Mg₃Pd₇ (C2/m, no. 12); r2SCAN; density of states at the Fermi level: 0.59 per eV per atom
Ta₂NbFe₈Ga (P3m1, no. 156); r2SCAN; density of states at the Fermi level: 0.66 per eV per atom
BaCu₄SbAs₂ (P4/mmm, no. 123); r2SCAN; density of states at the Fermi level: 0.34 per eV per atom
full-Heusler Co₂FeAl; r2SCAN; density of states at the Fermi level: 0.23 per eV per atom